rocksalt lanthanum antimonide, geometry optimized at the r²SCAN level by DFT (PBEsol) (remark: without dispersion, so weakly bound layers or chains may lie too far apart) -> ballistic conductance per unit area across the (001) plane 0.0605 ×10¹⁵ S/m², ballistic conductance per unit area across the (110) plane 0.0630 ×10¹⁵ S/m², ballistic conductance per unit area across the (111) plane 0.0648 ×10¹⁵ S/m²
Au3Zn (space group #64), r²SCAN geometry, cell setting with c < b < a by hybrid DFT (HSE06) -> ballistic conductance per unit area across the (111) plane 0.378 ×10¹⁵ S/m²
HfSb (space group #63), structure optimized with r2SCAN, axes chosen so that c > b > a by DFT (PBEsol) -> ballistic conductance per unit area across the (111) plane 0.273 ×10¹⁵ S/m²
LaRhAs (space group #109), geometry optimized at the r²SCAN level by r2SCAN + SOC -> ballistic conductance per unit area across the (001) plane 0.254 ×10¹⁵ S/m², ballistic conductance per unit area across the (100) plane 0.334 ×10¹⁵ S/m², ballistic conductance per unit area across the (110) plane 0.390 ×10¹⁵ S/m², ballistic conductance per unit area across the (101) plane 0.340 ×10¹⁵ S/m², ballistic conductance per unit area across the (111) plane 0.389 ×10¹⁵ S/m²
Lu6MoSb2 (space group P-62m), r2SCAN structure by hybrid DFT (HSE06) (remark: without dispersion, so weakly bound layers or chains may lie too far apart) -> ballistic conductance per unit area across the (0001) plane 0.0364 ×10¹⁵ S/m², ballistic conductance per unit area across the (10-10) plane 0.0613 ×10¹⁵ S/m², ballistic conductance per unit area across the (11-20) plane 0.0627 ×10¹⁵ S/m², ballistic conductance per unit area across the (10-11) plane 0.0448 ×10¹⁵ S/m²
Ta3Ru5B2 (space group #127), geometry optimized at the r²SCAN level by LAK -> ballistic conductance per unit area across the (001) plane 0.341 ×10¹⁵ S/m², ballistic conductance per unit area across the (100) plane 0.0539 ×10¹⁵ S/m², ballistic conductance per unit area across the (110) plane 0.0596 ×10¹⁵ S/m², ballistic conductance per unit area across the (101) plane 0.325 ×10¹⁵ S/m², ballistic conductance per unit area across the (111) plane 0.311 ×10¹⁵ S/m²
ThCr2Si2-type BaRu2As2, geometry optimized at the r²SCAN level by r2SCAN + SOC -> ballistic conductance per unit area across the (001) plane 0.203 ×10¹⁵ S/m², ballistic conductance per unit area across the (100) plane 0.309 ×10¹⁵ S/m², ballistic conductance per unit area across the (110) plane 0.300 ×10¹⁵ S/m², ballistic conductance per unit area across the (101) plane 0.304 ×10¹⁵ S/m², ballistic conductance per unit area across the (111) plane 0.295 ×10¹⁵ S/m²
AlB2-type MgB2 (space group P6/mmm), r2SCAN structure by hybrid DFT (HSE06) -> ballistic conductance per unit area across the (0001) plane 0.705 ×10¹⁵ S/m², ballistic conductance per unit area across the (10-10) plane 0.783 ×10¹⁵ S/m², ballistic conductance per unit area across the (11-20) plane 0.781 ×10¹⁵ S/m², ballistic conductance per unit area across the (10-11) plane 0.766 ×10¹⁵ S/m²
MoCo2B4 (space group #71), structure optimized with r2SCAN, axes chosen so that c > b > a by DFT (PBEsol) -> ballistic conductance per unit area across the (111) plane 0.570 ×10¹⁵ S/m²
Cu3Au-type HfRh3 by LAK (remark: not checked against measurements) -> ballistic conductance per unit area across the (001) plane 0.971 ×10¹⁵ S/m², ballistic conductance per unit area across the (110) plane 0.989 ×10¹⁵ S/m², ballistic conductance per unit area across the (111) plane 1.02 ×10¹⁵ S/m², orientation-averaged ballistic conductance per unit area 0.998 ×10¹⁵ S/m²
TaRhP (space group Pnma), r2SCAN structure, axes b < a < c by r2SCAN + SOC -> ballistic conductance per unit area across the (111) plane 0.444 ×10¹⁵ S/m²
Rh3Te2 (space group #63), at the r2SCAN equilibrium geometry, lattice constants ordered a < c < b by r2SCAN + SOC -> ballistic conductance per unit area across the (001) plane 0.344 ×10¹⁵ S/m², ballistic conductance per unit area across the (100) plane 0.606 ×10¹⁵ S/m², ballistic conductance per unit area across the (010) plane 0.357 ×10¹⁵ S/m², ballistic conductance per unit area across the (110) plane 0.586 ×10¹⁵ S/m², ballistic conductance per unit area across the (101) plane 0.558 ×10¹⁵ S/m², ballistic conductance per unit area across the (011) plane 0.344 ×10¹⁵ S/m²